Calculated properties

We ran r²SCAN on an O vacancy with 2 N in place of 2 O beside it near the interface of amorphous Al2O3 on amorphous InGaZnO4 (a-Al2O3 side of interface 1, d = 1.2 Å) (remark: one site in one model; a metastable level in HSE06; the glass itself may hold the carrier; includes a wider rearrangement of the stack; an unsure charge correction; the same calculation in HSE06 missed its lab check) and found that its transition level above valence band of amorphous InGaZnO4 (+2/+1) is 0.57 eV.
We ran r2SCAN+rVV10 on polar orthorhombic ZrO2 whose cation sites are 3.12% Al and 3.12% Gd, with 1.56% of the O sites vacant to compensate (unstressed, a single quasi-random Zr30AlGdO63 supercell, uniform P reversal in which polar and spacer layers trade places) (remark: 4f levels left out) and found that its volume per cation site (at the transition state) is 34.30 Å³ and its theoretical band gap (at the transition state) is 4.1 eV.
We ran DD-PBE0 on HSE06 geometries on Zn-site Cu (Cu_{Zn}) in wurtzite ZnO (charge 0, spin 1/2, about Cs symmetry, nucleus: O with 3 Zn at 1.96 to 1.97 Å and 1 Cu at 2.01 Å, 2.01 Å from the atom with the most spin) (remark: its structure isn't quite that of the measured centre) and found that its isotropic ¹⁷O hyperfine coupling a is -4.18 MHz, its axial ¹⁷O hyperfine coupling b (A∥ = a + 2b) is -4.38 MHz, its quadrupole coupling eQVzz/h of ¹⁷O is 0.64 MHz and its net spin on the atom (in its Voronoi cell) is 0.021 electrons.
When NbRh (Pmma) is calculated with PBEsol (remark: the lattice has imaginary phonons at 295 K in one or more functionals), the lattice constant a is 13.5926 Å, the lattice constant b is 2.8245 Å and the lattice constant c is 4.7955 Å.
We ran PBEsol on r2SCAN+rVV10 geometries on Ruddlesden-Popper Sr2ZrO4 ((001) film at 0% biaxial strain, space group P42/ncm, the ideal Ruddlesden-Popper cell's axes a ≤ b) (remark: this method missed its lab check) and found that its optical permittivity along a is 4.22, its optical permittivity along b is 4.22 and its optical permittivity along c is 4.18.
When a lone Ru ad-atom on Mo(211) is calculated with transition-state theory on r2SCAN+rVV10 (remark: this method missed its lab check on barriers; the program warned about an electronic state; the slab's magnetism may be an artefact), the rate per path of hopping in the easiest direction (25 °C) is 150 s⁻¹, the rate per path of hopping in the easiest direction (100 °C) is 18000 s⁻¹, the rate per path of hopping in the easiest direction (250 °C) is 3.9e+06 s⁻¹ and the rate per path of hopping in the easiest direction (400 °C) is 7.7e+07 s⁻¹.
When an interstitial K atom (K_{i}) in zinc-blende InP (F-43m) (each chemical potential set to the energy per atom of the pure element) is calculated with r2SCAN+rVV10 with HSE06 band edges (remark: a lower state may be missing; not checked against measurements), the formation energy with Fermi level in mid gap is 1.38 eV and the most stable charge with Fermi level in mid gap is 1 e.
We ran r2SCAN ΔSCF on HSE06+D3(BJ) geometries on an N atom (bonded to 3 B at 1.44 Å; 5.1 Å into the h-BN from the interface) in a stack of h-BN on monolayer MoS2 (remark: atoms' shifts narrowly missed their lab check; one small model of the interface) and found that its core-level N 1s binding-energy shift (relative to the mean line inside the h-BN) is 0.00 eV.
When an O vacancy in amorphous InGaZnO4 (cooled at 270 K/ps) (168-atom sample no. 5) is calculated with DD-PBE0 (remark: a learned potential made the glass; not checked against measurements; corrected for the glass's own relaxation), the transition level below conduction band (+2/0, between each charge's most stable site) is 0.62 eV.
We ran rev-vdW-DF2 on loss of one I atom from adsorbed SiI4 to the surface, forming SiI3* and I*, on Si-terminated NiSi2(111) and found that its I-Si distance in the transition state (breaking bond) is 3.41 Å, its magnitude of the transition state's imaginary frequency (rigid slab) is 17 cm-1, its net Bader charge on the adsorbate in the transition state is -0.69 e and its zero-point correction to the forward barrier is 0.00 eV.
When a freestanding ZrO2 membrane with (001) faces and 6 cation layers, derived from the polar oIII polymorph (Pca2_1) (biaxially strained by -1.5%, positive and negative faces capped with OH⁻ and H⁺ respectively, 1 of each per 26 Å² cell, polar axis [001]) is calculated with one-shot HSE06 on r2SCAN+rVV10 orbitals and geometries (remark: not checked against measurements), the surface energy (mean of both faces, relative to the equally strained crystal and free H2O at 0 K) is 1.2 J/m2, the energy relative to the bulk monoclinic (P21/c) phase without strain and free H2O at 0 K is 399.9 meV per cation and the energy of the equally strained crystal that it was cut from relative to the bulk monoclinic (P21/c) phase without strain is 80.7 meV per cation.
When gaseous CoI(CO)2⁻ (doublet, anion of: dicarbonyliodocobalt) is calculated with ωB97X-D3(BJ), the zero-point energy is 0.428 eV, the lowest harmonic wavenumber is 38 cm-1 and the highest harmonic wavenumber is 2051 cm-1.